crystal  system  method  TS bond length of the new H-C bond [Å]  TS bond length of the new Zn-O bond [Å]  saddle-point distance R(O···H) of the bond broken in the reaction [Å]  saddle-point distance R(Zn···C) of the bond broken in the reaction [Å]  lower limit for the imaginary reaction-coordinate frequency of the activated complex [cm⁻¹]
hydroxylated β-Ga2O3 (010) with 5.8 on-top OH/nm² and 5.8 bridging OH/nm²  reaction O-H* + ZnEt2 → O-ZnEt* + C2H6 (first ligand exchange), 1.37 nm² surface cell  r2SCAN+rVV10  1.46  2.98  1.21  2.11  988